Simulation summary

K₄H₃(BH₄) (R3m) by a fit to the RPA's screening (on r²SCAN's bands) => range-separation parameter 1.17 Å⁻¹
ordered Cs₀.₅Li₀.₅GaBr₃ (R3) by a fit to the RPA's screening (on r²SCAN's bands) => range-separation parameter 1.13 Å⁻¹
alpha-BaZn₂As₂ by a fit to the RPA's screening (on r²SCAN's bands) => range-separation parameter 1.24 Å⁻¹
ordered Mg₀.₅Zn₀.₅BeSe₂ (I4̄) by a fit to the RPA's screening (on r²SCAN's bands) => range-separation parameter 1.22 Å⁻¹
cadmium telluride by a fit to the RPA's screening (on r²SCAN's bands) => range-separation parameter 1.14 Å⁻¹
defect chalcopyrite cadmium gallium selenide (I4̄) by a fit to the RPA's screening (on r²SCAN's bands) => range-separation parameter 1.19 Å⁻¹
GeS2 (I-42d) by a fit to the RPA's screening (on r²SCAN's bands) => range-separation parameter 1.22 Å⁻¹
CsPbBr3 (Cmcm) by a fit to the RPA's screening (on r²SCAN's bands) => range-separation parameter 1.14 Å⁻¹